At the r2SCAN level, Pr₃Tl₅ (#63) shows an avg. Bader charge (Pr) of 1.38 e and an avg. Bader charge (Tl) of -0.83 e. At the r2SCAN level, La₂Ni₅Ga₃ (#72) shows an avg. Bader charge (La) of 1.49 e, an avg. Bader charge (Ni) of -0.54 e and an avg. Bader charge (Ga) of -0.09 e.